Calculated properties

Compound & System & Method & Remark & Peak cross-section of the O K-edge absorption (1st of 2 peaks) [Mb] & Peak cross-section of the O K-edge absorption (2nd of 2 peaks) [Mb] \\
\hline
InGaZnO$_{4}$ (amorphous) & O atom (neighbours Ga at 1.86 Å (which has 4 O), Zn at 1.92 Å (4 O), In at 2.15 Å (5 O), Zn at 2.38 Å (5 O)), defect-free quenched configuration #7, spectral broadening 1 eV, measured ZnO peak used as the energy calibration standard & r2SCAN with half a core hole & not checked against measurements; a learned potential made the glass & 1.06 & 1.29 \\